Compound, Space group, Case, Method, Remark, Result, measured
bare Ru(0001), -, "reaction SiH(NMe2)3 → Si(NMe2)3* + H* (SiH(NMe2)3 = tris(dimethylamino)silane) at a full inhibitor layer of (dimethylamino)trimethylsilane (bound by SiMe3(NMe2) → SiC5H14N* + ½ H2; 1.9 per nm²), 1.57 nm² cell", optB88-vdW//r2SCAN+rVV10, "not checked against measurements; the inhibitors move aside, over an unknown barrier", "reaction energy to the adsorbed products, relative to the separated reactants -0.98 eV", -
perovskite-phase SrTiO₃ with Ba occupying 1 of the Sr sites in 4 formula units, -, "(001) film at -2% biaxial strain, space group Cmm2", r2SCAN+rVV10, not checked against measurements; for one orientation of the dopants; its symmetry isn't settled, oxygen character of the valence-band-edge states 0.99; titanium character of the conduction-band-edge states 0.95, -
amorphous 10:1:1 indium-gallium-zinc oxide, -, "In atom (bonded to 6 O at 2.11 to 2.30 Å) (the higher in coupling of 2 such), defect-free quenched configuration #3", HSE06 on r2SCAN geometries, "such values missed their lab check, which had only other elements; a learned potential made the glass", indium-115 quadrupolar coupling C_Q 167 MHz, -
C, Fd-3m, "interstitial N, charge +1", HSE06 (partly with r2SCAN force constants) + T-matrix, "not checked against measurements; from a small supercell, whose images affect the defect strongly", frequency of resonant phonon scattering 8.5 THz, -
gas-phase reaction Nb(vinyl)Cl4 → NbCl4 + vinyl, -, -, a collision-limit estimate on r2SCAN-D4//PBE0-D3(BJ), not checked against measurements, upper limit of log10 k∞ (k∞ in s⁻¹) at 200 °C -2.6; upper limit of log10 k∞ (k∞ in s⁻¹) at 300 °C 1.1; upper limit of log10 k∞ (k∞ in s⁻¹) at 400 °C 3.7, -
gas-phase reaction MgCp(OMe) → MgCp + OMe, -, -, a collision-limit estimate on ωB97M(2)//PBE0-D3(BJ), not checked against measurements, upper limit of log10 k∞ (k∞ in s⁻¹) at 200 °C -24.1; upper limit of log10 k∞ (k∞ in s⁻¹) at 300 °C -16.6; upper limit of log10 k∞ (k∞ in s⁻¹) at 400 °C -11.4, -
Ni2Al3, P-3m1, "antisite disorder, long-range order parameter 0.00, where 1 is ordered and 0 random", GGA-PBEsol, "the lattice partly rebuilt itself on relaxing; a cell changed shape, which a film might not allow", density 4.87 g/cm3; volumetric strain with respect to the ideal crystal with an equal number of sites (error bar of at least 0.5 percentage points) 0.5 %, -
amorphous InGaO_x (In/Ga = 1/1), -, "O atom (bonded to 2 In and 1 Ga at 1.83 to 2.19 Å), defect-free quenched configuration #4", r2SCAN with semicore states, such values missed their lab check; a learned potential made the glass, ¹⁷O quadrupolar coupling constant C_Q 5.01 MHz, -
Al at the Σ5 (210)[001] symmetric tilt grain boundary of Rh (fcc), -, "solute in place of Rh, solute density per area 1.24 nm⁻²", LAK + Landauer transport, the same calculation in r2SCAN missed its lab check on pure metals' clean boundaries; may not be converged, change in specific resistance relative to the clean grain boundary 0.072 fΩ m²; RA 0.374 fΩ m²; electron reflection coefficient R (mean) 47.0 %; areal Landauer conductance 1.257 ×10¹⁵ S/m², -
NH-terminated TiN(111) (1 ML of NH on the sites of the next N layer), -, surface Ti atom (bonded to 6 N; 3.5 Å below the surface's top heavy atom; one of 12 alike), r2SCAN on r2SCAN+rVV10 geometries, an idealized termination, "initial-state Bader charge of Ti (no core hole) 1.80 e; net Bader charge of the core-ionized titanium atom, core-hole charge included 1.42 e", -
rocksalt (RS) Al₀.₆₇Sc₀.₃₃N supercell with substitutional doping of 8.33 Mg per 100 cations and 8.33 O per 100 anions, -, "fully relaxed Al₂₈Sc₁₆Mg₄N₄₄O₄ supercell, one special quasi-random structure", r2SCAN+rVV10, not checked against measurements, cell length a 4.229 Å, -
zinc blende InP, -, "C–S defect pair (C_P–S_P), charge 0, Cs symmetry, local vibrational mode: the highest of 3, mainly a stretch of In-C", r²SCAN, -, harmonic wavenumber ν̃ 546 cm⁻¹; harmonic frequency calculated in the 64-atom host supercell with one k-point 548 cm⁻¹; harmonic frequency with ¹³C substituted for ¹²C at the defect C atom 525 cm⁻¹, -
amorphous InGaZnO4 of low density (5.24 g/cm³), -, "Ga atom (bonded to 4 O at 1.84 to 1.86 Å), defect-free, quenched sample 6", r²SCAN, such values missed their lab check; a learned potential made the glass, ⁷¹Ga QCC (C_Q) 10.6 MHz; EFG asymmetry parameter η 0.72, -
"Al₂O₃(0001) (α phase, clean surface)", -, "surface Al atom (bonded to 3 O, and to N of the adsorbate; 0.5 Å above the adsorbate-free surface's top heavy atom) beside intact adsorbed SiH2(NHtBu)2, 0.73 nm⁻² coverage", r2SCAN on r2SCAN+rVV10 geometries, "partly dissociated, with a bond stretched by over 18%; a bond of the surface opens", "initial-state Bader charge of Al (no core hole) 2.46 e; net Bader charge of the core-ionized aluminum atom, core-hole charge included 2.92 e", -
loss of F⁻ from PFCl on gas-phase electron attachment to leave neutral PCl, -, -, r2SCAN-D4//ωB97X-D3(BJ), not checked against measurements, 0 K thermochemical limit for the reaction 1.55 eV, -
"amorphous Si₃N₄, surface groups: 4.3 NH₂/nm² + 4.3 NH/nm²", -, "reaction N-H* + MoO2Cl2 → N-MoO2Cl* + HCl at a full inhibitor layer of 1,2-ethanedithiol (bound by ethanedithiol + NH2* → C2H5S2* + NH3; 3.4 per nm²), A = 1.16 nm² per cell", r2SCAN+rVV10, one patch of a glass that a learned potential made; the reference layer relaxed to a lower form; the slab has a lower form, r‡(Mo–N) for the reacting atoms 2.00 Å; r‡(N–H) for the reacting atoms 1.47 Å; r‡(Mo–Cl) for the reacting atoms 3.08 Å; r‡(H–Cl) for the reacting atoms 1.46 Å, -
4H-SiC, -, "Pb incorporated on the C sublattice (Pb_C), Wyckoff site 2b, CN = 4 (Si), d_avg = 1.88 Å, elemental reservoirs", r2SCAN with HSE06 band edges, not converged with the cell's size; not checked against measurements, defect formation enthalpy with the Fermi energy at midgap 9.86 eV; lowest-formation-energy charge state at midgap 0.00 e, -
gaseous OsBr⁻, -, "quintet, anion of: osmium monobromide", ωB97M-V//ωB97X-D3(BJ), "the triplet is spin-contaminated, so the true gap may differ much", relative electronic energy of the triplet (quintet = 0) 0.60 eV, -
ZrAl3, I4/mmm, "(110) surface, outer planes as cut: Al2Zr2/Al4/Al2Zr2/Al4 at depths of 0.0/1.4/2.8/4.3 Å, axes: 4.0 × 4.0 × 17.3 Å", rev-vdW-DF2, not checked against measurements, WF 4.08 eV, "ZrAl3 (phase not stated): work function 3.31 eV (1400 K, approximate)"
In₂O₃ in the amorphous state, -, "O atom (bonded to 4 In at 2.15 to 2.24 Å) (the higher in coupling of 2 such), defect-free quenched configuration #3", r2SCAN with semicore states, such values missed their lab check; a learned potential made the glass, ¹⁷O quadrupolar coupling constant C_Q -2.12 MHz, -
gas-phase dissociative ionization e⁻ + CH2NHMe → CH2=NH + CH3⁺ + 2 e⁻, -, parent molecule: methylaminomethyl radical, B2GP-PLYP-D3(BJ)//ωB97X-D3(BJ), not checked against measurements, 0 K thermochemical limit for the reaction 10.60 eV, -
the gas-phase ion-pair formation e⁻ + Sb(SH)2 → Sb(SH)⁺ + SH⁻ + e⁻, -, -, ωB97M-V//ωB97X-D3(BJ), not checked against measurements, 0 K thermochemical limit for the reaction 8.04 eV, -
one Pb atom on free-standing monolayer h-BN with a divacancy, -, where it lands, r2SCAN+rVV10, -, QTAIM charge of Pb 1.01 e; site-projected moment of Pb (Hirshfeld scheme) 0.00 μB; total spin moment M_tot 0 μB; shortest Pb–N distance d_min 2.18 Å, -
amorphous 1:1:2 indium-gallium-zinc oxide, -, "O atom (bonded to 2 Ga and 1 Zn; 2.60 Å from the defect) at interstitial H (charge -1; as H on metal; nearest metals Zn at 1.8 Å, In at 1.9 Å, Zn at 2.9 Å, Ga at 3.0 Å and Zn at 3.2 Å)", r²SCAN, such values missed their lab check; a learned potential made the glass; usually not the lowest form at this charge, ¹⁷O quadrupolar coupling constant C_Q 5.49 MHz; EFG asymmetry parameter η 0.45, -
RuSi, Pm-3m, "cleavage on the (111) plane, cut between atomic planes 0.84 Å apart, with Ru outermost on one side and Si on the other", r²SCAN, -, rigid-body separation energy E_sep at a crack opening of 1.4 Å 3.354 J/m^2; rigid-body separation energy E_sep at a crack opening of 1.9 Å 4.033 J/m^2; rigid-body separation energy E_sep at a crack opening of 2.6 Å 4.441 J/m^2; rigid-body separation energy E_sep at a crack opening of 3.6 Å 4.648 J/m^2; unrelaxed W_sep at large separation 4.750 J/m^2, -
the fourth transition state in the aqueous cleavage of the Ge-N bond of Ge(OH)3-NHGe(OH)3 (a cluster model of the oxidised surface of a nitride of Ge) by OH⁻, -, "3 further explicit waters, etchant at 1 mol/L, associative path; at this point: Ge-N breaks", ωB97M-V/SMD//B3LYP-D4, -, Ge–N(leaving group) Wiberg bond index 0.18; IAO charge on the central Ge atom 1.68 e; partial charge on the leaving nitrogen from intrinsic atomic orbital analysis -0.94 e, -
gas-phase reaction HfBr4 + HF → HfFBr3 + HBr, -, -, ωB97M(2)//PBE0-D3(BJ), -, enthalpy of reaction at 298 K -17.4 kJ mol⁻¹, -
Co, P6₃/mmc, "brittle cleavage along a (0001) sheet of Ti solutes occupying Co lattice sites, 4.78 Ti atoms/nm² (1 per 4 primitive surface cells), charge-neutral supercell, cleaved between atomic layers 1.98 Å apart, Ti on the relaxed cleavage surface", GGA-PBEsol, -, WF (of the face with Ti) 4.70 eV, -
CuAu-type InGaAs₂, -, "vacancy–H defect pair (V_As–Hᵢ), chemically ordered alloy, most stable configuration at every charge state", r²SCAN, not checked against measurements, lowest eigenvalue of the elastic dipole tensor in charge state 0 (positive for lattice expansion) -13.3 eV; second-largest principal component of the elastic dipole tensor for charge state 0 (positive if the defect expands the lattice) -2.6 eV; largest principal value of the elastic dipole tensor in charge state 0 (positive for lattice expansion) 4.1 eV, -
supported Sb_4 cluster on bare m-HfO₂(1̄11), -, "lowest-energy geometry found, no chemical reaction with the support", GGA-PBEsol, the same calculation in r2SCAN+rVV10 missed its lab check, "island binding energy per atom with respect to well-separated adatoms (> 0 if bound) 1.50 eV; binding energy of one atom to the rest of the adsorbed cluster, relative to an isolated adatom (positive if bound) 2.00 eV; mean adsorption energy per atom relative to free atoms (positive = exothermic) 2.77 eV; energy to split into supported clusters of 2 and 2 atoms 1.79 eV", -
Ge(001) with an overlayer of HfO₂, -, O atom (bonded to 3 Hf at 2.02 to 2.35 Å; 5.9 Å into the amorphous HfO2 from the interface) in a stack, HSE06 ΔSCF, atoms' shifts narrowly missed their lab check; one small model of the interface, E_B − ⟨E_B⟩ for O 1s (average taken inside the amorphous HfO₂) -0.38 eV, -
gaseous Mn(MeCp)(CO), -, name: carbonyl(methylcyclopentadienyl)manganese, ωB97M-V without VV10//ωB97X-D3(BJ), -, net dipole moment 1.55 D, -